Calculated properties

## monoclinic GaAlS$_{3}$ (C2/m, monoclinic)
MACE-MPA-0+D3(BJ) (machine-learned potential) results
B$_{0}$: 84 GPa